Calculated properties

Calculations on SrCuAs in I41md with DFT (r2SCAN) yield a cell parameter a of 4.278 Å and a unit cell dimension c of 14.64 Å.
Calculations on the point defect Se_C in 211 MAX phase Nb2AlC (substituted fraction x = 1/8) with DFT (PBEsol) yield a mean density of states in a window of roughly ±0.4 eV centred on E_F of 0.418 states/eV per atom.